DFT results

DFT (r2SCAN) run on low-density amorphous InGaZnO4 (5.24 g/cm³), In atom (bonded to 5 O; to 6 O without the defect; 2.35 Å from the defect) at an O vacancy (charge +2; the missing O was bonded to 2 In and 1 Ga; nearest metals In at 2.4 Å, Ga at 2.5 Å, In at 2.6 Å, Ga at 3.2 Å and In at 3.4 Å) (remark: such values missed their lab check, which had only other elements; a learned potential made the glass) finished: ¹¹⁵In nuclear quadrupole coupling constant (C_Q) = 92 MHz, EFG asymmetry parameter η = 0.89
LAK on r2SCAN geometries run on amorphous In2O3, In atom (with a share of the trapped electrons; neighbours O at 2.06, 2.06 and 2.09 Å; nearest metal In at 3.23 Å; 2.96 Å from the defect) at interstitial H (charge -1; as a hydroxyl; nearest metals In at 2.6 Å, In at 2.6 Å, In at 2.8 Å, In at 2.9 Å and In at 3.0 Å) (remark: such values missed their lab check, which had only other elements; a learned potential made the glass; it may ionize in a larger cell; metals trap two of the electrons, and in HSE06 such forms are almost never as stable as charge +1; includes a lasting rearrangement of the glass) finished: ¹¹⁵In nuclear quadrupole coupling constant (C_Q) = 230 MHz, EFG asymmetry parameter η = 0.62